Simulation summary

HSE06 hybrid DFT gives a (100) slab of LaNiRhSi2 (space group P4/nmm) (thickness t = 8.2 Å) (remark: doubtful: it includes the strain energy of another functional's geometry) a surface energy σ of 1.71 J/m².
LAK predicts that ordered Zr1.5Ti1.5Sn (space group Pm) has a DOS within ~0.4 eV of E_F of 0.883 states/eV per atom.
r2SCAN+SOC predicts that a neutral Vac_Pd center (11-fold site) in AsAuPd5 (space group P4/mmm) (periodic cell with 28 atoms) has a DOS within ~0.4 eV of E_F of 0.510 states/eV per atom.
HSE06 hybrid DFT predicts that O6RuSb2Sr3 (space group P-3m1) has a computed bandgap of 0.00 eV.
r2SCAN+D3(BJ) gives ordered ZrSnS3.5Se0.5 (space group Pm) (remark: doubtful: the gap is so narrow that the bands may be inverted) a harmonic mean of the directional hole effective masses of 0.860 m_e.
mBEEF gives a (10-10) slab of Al3RhRu2 (space group P-3m1) (thickness t = 14.6 Å) (remark: doubtful: it includes the strain energy of another functional's geometry) a surface energy σ of 2.88 J/m².
r2SCAN meta-GGA gives a neutral Ag vacancy (site 2 of 2) in LaAu10Ag2 (space group P-1) (26-atom cell, from the pure elements) a formation energy E_f of 0.52 eV.
rVV10 predicts that a (010) slab of Al6NiTi (space group C2/m) (thickness t = 9.8 Å) has a work function φ of 4.34 eV.
DFT (PBEsol) predicts that the (010) surface of Zr2TiN (space group Immm) (6.1 Å film) has a surface energy σ of 1.96 J/m².
DFT (PBEsol) gives a S_O center (4-fold site) in O6RbScSe2 (space group P63mc) (1 out of 24) a ΔE_sub of 2.70 eV.
r2SCAN meta-GGA gives Sn5Ge5Si2 (space group Cm) a lattice parameter a of 18.46 Å, a cell parameter along the b axis of 4.236 Å and a length of lattice vector c of 8.542 Å.
PET-MAD-S 1.6 (machine-learned potential) predicts that MoSe5Te3VW2 (space group Pm) (remark: doubtful: it includes the strain energy of another functional's geometry) has a mixing energy relative to Mo3VSe5Te3 and W3VSe5Te3 in the Pm structure of -1.297 meV atom⁻¹.
HSE06 hybrid DFT predicts that a Hf_Nb center (next to 8 Nb) in Nb3Ru (space group Fm-3m) (1 out of 24) has a ΔE_sub of 0.86 eV.
SOGGA gives a (100) surface slab of BaBiIn3 (around 7 angstroms thick, outermost indium swapped out for gallium) a DOS within ~0.2 eV of E_F of 0.504 states/eV per atom.
r2SCAN meta-GGA predicts that the (101) surface of MoCr4 (space group I4/m) (10.6 Å film) has a work function φ of 4.11 eV.
PBEsol+DMFT predicts that a (001) slab of ordered Ta0.5Nb0.5C (space group I41/amd) (thickness t = 4.4 Å) has a largest local d moment surviving at long times in the paramagnet of 0.062 μB, an instantaneous d-shell moment (maximum over sites) of 1.665 μB and a QP mass enhancement of 1.036.
HSE06 hybrid DFT gives a neutral Au vacancy in Co2AuSe4 (space group I41/amd) (28-atom cell) a DOS within ~0.4 eV of E_F of 0.328 states/eV per atom.
DFT (PBEsol) predicts that a neutral Vac_Sn center in La3Sb2Sn (space group Immm) (30-site supercell, all Δμ = 0 relative to the elemental phases) has a formation energy E_f of 1.31 eV.
DFT (PBEsol) predicts that a Se_Si center in chalcopyrite As2CdSi (1 out of 10) has a ΔE_sub of 1.89 eV.
PET-OMat-S (machine-learned potential) gives GaMn2Zn (space group Fm-3m) a formation enthalpy of -0.05 eV per atom.
r2SCAN meta-GGA gives cation-ordered rock-salt Li3NbO4 a formation enthalpy of -2.70 eV per atom.
MS1 gives the (001) surface of ZnVO3 (space group P-1) (19.9 Å film) an electron affinity (EA) of 4.12 eV.
DFT (PBEsol) gives a neutral C_N center in C3NNb6 (space group R3) (40-site supercell, all Δμ = 0 relative to the elemental phases) a formation energy E_f of 1.50 eV.
EAM (force field) gives bcc Mo an incompressibility of 261 GPa. In experiments on it, the bulk modulus is 263 GPa (bcc, polycrystal).